VSi2 (space group No. 180), Br at a vacancy trap on the V sublattice, 4 V and 8 Si neighbouring Br, after migration of one Si from its own sublattice to that of V, energy to create the vacancy included, Br supplied by Br2 gas, V removed to a pure V reservoir by r²SCAN+rVV10 on rescaled r²SCAN geometries (remark: not checked against measurements) -> energy of solution ΔE_sol (ZPE not included) 7.19 eV, E_sol incl. r2SCAN ZPE 7.21 eV
one Hf atom on free-standing monolayer 1H-MoTe2 with O in place of one Te of the upper face, where it lands from above by r²SCAN+rVV10 (remark: the atom pulls one of the sheet's from its place) -> Bader charge of Hf 1.75 e, site-projected moment of Hf (Hirshfeld scheme) 0.00 μB, M_tot 0.0 μB, distance of closest approach between Hf and O atoms 1.86 angstrom, distance of closest approach between Hf and Mo atoms 2.73 angstrom, distance of closest approach between Hf and Te atoms 2.96 angstrom
ZnO:Ti with compensating cation vacancies, layered hexagonal with the layers fixed flat, cation-site fractions 4.17% Ti and 4.17% vacant, fully relaxed, single Zn44Ti2O48 SQS by r²SCAN+rVV10 (remark: not checked against measurements) -> lattice constant a 3.411 angstrom, cell parameter c 4.441 angstrom
WOCl4* → WOCl3* + Cl* on the Si-terminated tetragonal WSi2(112) surface with 4.8 CH3/nm² preadsorbed, surface cell area 1.24 nm² by optB88-vdW//rev-vdW-DF2 (remark: the same calculation in rev-vdW-DF2 missed its lab check on clean surfaces' barriers; the surface itself rearranges; the layer rearranges into a higher form than its reference, and a lower one may exist; the clean surface was searched harder than the layer; DFT didn't follow the whole path; it binds differently on the clean surface; the clean surface's value is doubtful) -> difference in gas-referenced transition-state energy between the covered and clean surfaces (covered − clean) 2.58 eV
bare monoclinic HfO2(001), surface O atom (bonded to 2 Hf, and to C of the adsorbate; 0.1 Å above the adsorbate-free surface's top heavy atom; O-Hf 2.41 to 2.43 Å, O-adsorbate C 1.24 Å) beside reacted hexafluorobutadiene (split into C4F4 (on Hf and O) and 2 × F (on Hf)), coverage 0.95 per nm² by r²SCAN ΔSCF on r²SCAN+rVV10 geometries (remark: its lab check passed, but had no case like this; the surface is metastable, as it has a lower form; other products may be lower; less sure, as electrons probably drifted into a level that the hole pulls down) -> binding energy E_b of the oxygen 1s level with respect to the vacuum level of the surface without adsorbates (calibrated to one measured line) 539.29 eV, O 1s CLS relative to the substrate component 3.24 eV, final-state (screening) contribution to the O 1s binding energy shift from the substrate line 0.73 eV
3C-SiC (space group F-43m), interstitial P, charge +5 by PBEsol (partly with r²SCAN force constants) + T-matrix (remark: not checked against measurements; the defect's scattering is probably a little low; a charged defect's resonance can depend on the cell's size) -> lowest resonant phonon-scattering frequency, sharp or broad, from the scattering phase shifts 4.5 THz
2H-MoS2 (P63/mmc) with Os on 4.17% of the Mo sites (7.7×10²⁰ cm⁻³), bulk layered crystal, periodic array of neutral dopants, at the undoped r2SCAN+rVV10 lattice, site symmetry mm2, no spin-orbit coupling by r²SCAN on r²SCAN+rVV10 geometries (remark: not checked against measurements; one dopant per cell can't show mixed charge states) -> number of free carriers per dopant atom in the host bands 0.00
electron-impact appearance of F⁺ from gaseous WF6(thf), with neutral WF5(thf) and 2 e⁻ as co-products, thf: tetrahydrofuran by PBE0-D3(BJ)//ωB97X-D3(BJ) (remark: not checked against measurements) -> thermodynamic threshold energy at 0 K 21.13 eV
WC (space group No. 187), interstitial argon, competing low-energy geometry, Ar_C plus the kicked-out C in an off-lattice position, Ar coordination: 6 W + 8 C, d(Ar–nearest ideal C site) = 0.17 Å by PBEsol on rescaled r²SCAN geometries (remark: not checked against measurements; the small cell strains the interstitial, raising its energy) -> ZPE-uncorrected site energy measured from the r2SCAN-preferred argon site (coordination of 6 W and 9 C, host carbon displaced off the lattice sites) 0.32 eV
cubic diamond (C), beryllium–nitrogen defect pair (Be_C–N_C), most favourable atomic arrangement for each defect charge by hybrid DFT (HSE06) -> relaxation volume of the defect with charge 0 3.2 Å³, lower bound over defect orientations of the formation energy change per unit tensile biaxial strain in the (001) plane, defect charge 0 -209 meV/%, max. slope of formation energy vs. (001) biaxial tensile strain across orientational variants of the defect, charge 0 -142 meV/%, strain derivative of the defect formation energy for uniaxial stress along [110] (tensile strain positive), charge state 0, minimum over defect orientations -117 meV/%, dE_f/dε for uniaxial stress ∥ [110] (ε > 0 in tension, q = 0, max. over orientations) -45 meV/%
beta-Si3N4 (space group P63/m), Ge on Si's site next to Ge on Si's site, charge -1, spin 1/2, about C1 symmetry, nucleus: Ge with 4 N at 1.81 to 1.83 Å, part of the defect, 3.2 Å from the atom with the most spin by r²SCAN on HSE06 geometries (remark: this charge is never the stable one; the isotropic part lacks core polarization) -> isotropic hyperfine coupling A_iso of the ⁷³Ge nucleus -0.25 MHz, b(⁷³Ge) (hyperfine tensor with A∥ = a + 2b) -0.17 MHz
gallium zinc oxide (amorphous, 2 Ga per 1 Zn), O atom (bonded to 3 Ga and 1 Zn at 1.91 to 2.10 Å), pristine, quenched model 3 by HSE06 on r²SCAN geometries (remark: such values missed their lab check; a learned potential made the glass; the sign means little, as η is near 1) -> electric quadrupole coupling constant C_Q of the O-17 nucleus 2.81 MHz
H transfer to the surface (Si2H6* → SiH3SiH2* + H*) on the Si-terminated NbSi2(10-12) slab with a preadsorbed Br layer of 6.5 atoms nm⁻², surface cell area 1.53 nm² by harmonic transition-state theory on rev-vdW-DF2 (remark: this method missed its lab check on clean surfaces' barriers; the surface itself rearranges; an adsorbed state may be short-lived; the saddle has no imaginary mode on a rigid slab; DFT didn't follow the whole path) -> log10(k_1/s⁻¹), forward step, T = 200 °C 5.1, log10(k_1/s⁻¹), forward step, T = 300 °C 6.0, log10(k_1/s⁻¹), forward step, T = 400 °C 6.6
w-AlN, hafnium–vacancy defect pair (Hf_Al–V_N), net spin moment: 1 μB for charge +1, 2 μB for charge 0 by hybrid DFT (HSE06) (remark: such barriers missed their lab check, and real ones can be far lower) -> classical e⁻ capture barrier (CCD curve crossing, q_initial = +1) 0.88 eV, Marcus barrier for electron capture in charge state +1 0.79 eV, E_b (Marcus), hole capture, q = 0 2.34 eV
OH-terminated amorphous Ta2O5 (4.7 OH nm⁻²), etch step *Ta + *OH + HBr(g) → *Ta-Br + H2O(g) (HBr turning OH into H2O), initial-state d(Ta–O) = 1.86, 1.90, 1.93, 1.97, 2.16, 2.17 Å, 1.27 nm² surface cell by r²SCAN+rVV10 (remark: one patch of a glass that a learned potential made; the surface is metastable, as it has a lower form) -> outward dipole difference per cell, μ_final − μ_initial, between the surfaces after and before the step, with any gaseous product desorbed -0.41 e Å
hydrogen-passivated Si(110) surface with one H per outermost Si atom, O atom (in CH3O2; bonded to H and C) of reacted HCOOH (turned into CH3O2 (with H from the slab, on Si)), at a coverage of 0.80/nm² by r²SCAN+rVV10 (remark: other products may be lower) -> O-H bond distance 0.96 angstrom, O-C bond distance 1.40 angstrom, vertical offset Δz from the highest non-H atom of the pre-adsorption surface 2.8 angstrom
beta-Ga2O3 (space group No. 12), hafnium–vacancy defect pair (Hf_Ga–V_Ga), charge 0, spin 1, on the Ga site with 4 O at a mean 1.84 Å and the Ga site with 4 O at a mean 1.84 Å, about C2h symmetry, nucleus: Hf with 6 O at 2.06 Å, part of the defect, 3.68 Å from the atom with the most spin by PBEsol on HSE06 geometries -> site spin magnetisation (Voronoi-cell integration) -0.001 electrons
CCCH2O* + O* -> CCCHO* + OH* on Ir (100) by optB88-vdW//rev-vdW-DF2 (remark: the same calculation in rev-vdW-DF2 missed its lab check) -> E_a relative to separately adsorbed reactants 1.22 eV
Si diffusion along the coincidence interface of Cu(111) with β-Si3N4(0001), matched at 9:1 surface cells, rotated by 0°, Si3N4 strained by -0.3% and -0.3% by RPBE (remark: the same calculation in r2SCAN missed its lab check; an idealized interface) -> segregation energy, E_seg, with respect to the most stable bulk site in Cu (negative for attraction) -0.33 eV
elementary step SiH2Cl2* → SiHCl2* + H* on the Co/Si-terminated CoSi(100) surface precovered by 3.2 Me-amd nm⁻², 1.56 nm² cell, Me-amd: N,N'-dimethylacetamidinate by rev-vdW-DF2 (remark: not checked against measurements; it may split as it lands; the layer rearranges into a lower form than its reference; the layer has a lower arrangement that the search missed) -> reaction energy at infinite separation of the adsorbed species -0.47 eV
a-HfO2/a-In2O3 interface with a nearby oxygen vacancy, 3-coordinated site (all In) in amorphous In2O3, 3.7 Å away from interface 1 by TASK (remark: one site in one model; shallow levels aren't counted; a lower structure may be missing) -> lowest-formation-energy charge state with the Fermi level at the valence band edge of amorphous In2O3 2 e, equilibrium charge state at E_F = E_C in a-In2O3 0.00 e
Li+P co-substituted GaN in the zinc blende structure (cation site fractions: Li 4.17%, P 4.17%), fully relaxed, single Ga44Li2P2N48 SQS by HSE06 on r²SCAN+rVV10 geometries (remark: not checked against measurements) -> valence-band maximum relative to that of the wurtzite phase, aligned at the anions 1.07 eV, lowest unoccupied level relative to that of the wurtzite phase, aligned at the anions -0.20 eV
diffusion of the pair of substitutional S and a vacancy on Si sites along the (111) twin boundary in MnP-type NiSi by DFT-PBEsol (remark: not checked against measurements) -> ΔE_seg (reference: same defect in bulk NiSi, negative = segregation favored) -1.15 eV
Cu (space group No. 225), pair of substitutional Mn and Cl atoms on the Cu sublattice, supercell of 108 sites, pair distance 2.45 Å, ideal sites 2.53 Å apart, 4 shared host neighbours by DFT (r2SCAN) (remark: this method missed its lab check on indium's pairs in Cu and Ag) -> binding energy E_b (positive values indicate an attractive interaction) 0.074 eV
aqueous hydrolytic cleavage of the Si–Si bond of Si(OH)3–Si(OH)3 by water, a molecular cluster model of silicon, microsolvated by 3 additional waters, in pure water, associative channel by ωB97M-V/SMD//B3LYP-D4 (remark: this method missed its lab check) -> free energy of the pre-reaction complex with respect to the isolated reactants at 25 °C 10.6 kJ/mol, G(first intermediate, adduct) − G(separated reactants) at 25 °C 85.2 kJ/mol, ΔG‡ of TS2 (Si–Si scission, 25 °C) measured from the separated reactants 107.5 kJ/mol, ΔG of the second intermediate vs. separated reactants (bond broken, new group bound to the center, 25 °C) 59.5 kJ/mol, free energy of the third transition state (3 hydrogen transfers) relative to the isolated reactants at 25 °C 89.6 kJ/mol, ΔG of the product complex vs. separated reactants (25 °C) -126.1 kJ/mol
HfZrO4 (space group No. 7), aluminum–gallium defect pair (Al_Zr–Ga_Hf), polar orthorhombic phase, Hf and Zr in alternate (001) planes, charge -1, spin 1/2, about C1 symmetry, nucleus: O with 1 Al at 1.98 Å, 1 Zr at 2.02 Å and 1 Hf at 2.10 Å, 2.52 Å from the atom with the most spin by hybrid DFT (HSE06) (remark: this charge is never the stable one) -> a_iso(¹⁷O) -11.9 MHz, uniaxial hyperfine constant b of the oxygen-17 nucleus (A∥ = a + 2b) -9.42 MHz, ¹⁷O quadrupolar coupling constant C_Q -1.52 MHz, quadrupole asymmetry parameter 0.77, site spin magnetisation (Voronoi-cell integration) 0.052 electrons, PAW-sphere s spin population of the atom 0.002 electrons
wurtzite GaN, molybdenum on the gallium site, charge +2, spin 1/2, about Cs symmetry, nucleus: Ga with 4 N at 1.92 to 2.03 Å, 3.27 Å from the atom with the most spin by r²SCAN on HSE06 geometries -> ⁶⁹Ga nuclear quadrupole coupling eQV_zz/h 30.9 MHz, site spin magnetisation (Voronoi-cell integration) 0.002 electrons
HfS2 (P-3m1) with P on 2.08% of the S sites (6.2×10²⁰ cm⁻³), periodically doped bulk layered solid, neutral dopants, cell held at the pristine r2SCAN+rVV10 size and shape, no spin-orbit interaction by r²SCAN on r²SCAN+rVV10 geometries (remark: not checked against measurements) -> ΔE on doping of the lowest split CBM level (minority spin) 0.001 eV, share of the minority-spin CBM spectral weight carried by the lowest split level 87 %, change in energy with doping of the next-to-lowest level split from the bottom of the conduction band, for minority spin 0.184 eV, spectral weight of the 2nd-lowest sublevel of the split CB edge for minority spin 8 %
aqueous conversion of [WCl2(OH)2(H2O)2] (octahedral, triplet) to [WOCl2(H2O)3] (octahedral, singlet), balanced with H2O(l) by PBE0-D3(BJ)/SMD//B3LYP-D4 with no outer waters (remark: not checked against measurements) -> standard Gibbs energy difference (products − reactants) at 25 °C 37.5 kJ/mol
a-InGaZnO4 (6.9 OH/nm²), band of the O-H stretch of weakly hydrogen-bonded OH bonded to Ga (one mode per cell) at the reacting site before the step O-H* + O-ZnEt* → (O)2Zn* + C2H6 (earlier: ZnEt2 binds at O-H and loses Et as C2H6), cell area 1.2 nm² by DFT-PBEsol (remark: one small patch, and a learned potential made the glass) -> mean length of the bonds involved in the stretch 0.986 angstrom
(0001) face of bare titanium, ordered monolayer of the phosphonic acid C10H6F17O3P (R-PO(OH)2 → RPO3H* + ½ H2, R = 1H,1H,2H,2H-perfluorodecyl), 1-molecule cell, 2.25 molecules/nm² by rev-vdW-DF2 (remark: not checked against measurements; r2SCAN+rVV10's magnetism here may be an artefact) -> work function Φ of the uncoated substrate 4.57 eV
TiAl3 (space group I4/mmm), interstitial I, most stable site, I takes a site of Al and pushes that atom out, I next to 4 Ti and 8 Al, host Al displaced off the lattice sites, I taken from I2 gas by PBEsol on rescaled r²SCAN geometries (remark: not checked against measurements; the lowest interstitial has a host atom off its site, which may take a high barrier to reach; a lower, broken-up form of the interstitial isn't counted) -> energy of solution ΔE_sol (ZPE not included) 4.53 eV, E_sol incl. r2SCAN ZPE 4.55 eV